First-principles data

Calculations on Pd substituting for Ta in amorphous Ta50C25N25 (mean of the per-site values) with r²SCAN (remark: not checked against measurements; a learned potential made the glass; some hops end in hardly any well; some hops differ from the host atom's; only 2 sites gave a value; sites were chosen for an easy hop of the host's atom) yield a vacancy-hop activation energy relative to Ta self-diffusion (migration barrier difference minus binding energy) of -1.03 eV.